* ordered Hf0.5Zr0.5O2 (Pc, No. 7), defect pair of La incorporated on the Hf sublattice and the O vacancy, polar orthorhombic phase, Hf and Zr in alternate (001) planes, charge -1, on the O site with 2 Hf at 2.04 to 2.13 Å and 1 Zr at 2.17 Å, atom: Zr with 6 O at 2.06 to 2.30 Å, 2.2 Å from the defect: HSE06 ΔSCF on r2SCAN geometries (remark: such values missed their lab check, which had only other elements) binding-energy shift of the Zr 3d photoemission peak from its position in the defect-free material -1.68 eV
* bilayer of a-ZrO2 on top of a-Al2O3, Zr atom (bonded to 5 O at 2.09 to 2.22 Å and 1 Al at 3.03 Å; 2.0 Å from the defect's centre; 0.9 Å into the amorphous ZrO2 from the interface) at an O vacancy (charge -1; spin moment 1 μB; 0.1 Å into the amorphous Al2O3 from the interface) in a stack: PBEsol ΔSCF on HSE06 geometries (remark: atoms' shifts narrowly missed their lab check; one small model of the interface; the mean of any spin-split line) core-level shift (CLS) of Zr 3d from its mean binding energy inside the pristine (defect-free) amorphous ZrO2 -1.43 eV
* monoclinic ZrO2 (P21/c), Au on Zr's site, charge -3, atom: Zr with 7 O at 1.97 to 2.39 Å and 1 Au at 2.84 Å, 2.8 Å from the defect: r2SCAN ΔSCF (remark: such values missed their lab check, which had only other elements) binding-energy shift of the Zr 3d photoemission peak from its position in the defect-free material -0.67 eV, initial-state component of the zirconium 3d XPS chemical shift, referenced to the defect-free host -0.53 eV, final-state relaxation contribution to the Zr 3d BE shift from the perfect-lattice value -0.14 eV
* orthorhombic Hf0.5Zr0.5O2(100) on amorphous SiO2, Zr atom (bonded to 6 O at 2.09 to 2.44 Å and 1 Cl at 2.45 Å; bonded to the added Cl; 1.8 Å into the orthorhombic Hf0.5Zr0.5O2 from the interface) at an O vacancy with added Cl (charge -1; 0.6 Å into the orthorhombic Hf0.5Zr0.5O2 from the interface) in a stack: HSE06 ΔSCF (remark: atoms' shifts narrowly missed their lab check; one small model of the interface; the alloy is an ordered stand-in) Zr 3d core-level binding energy shift, referenced to the mean line inside orthorhombic Hf0.5Zr0.5O2 without the defect -2.72 eV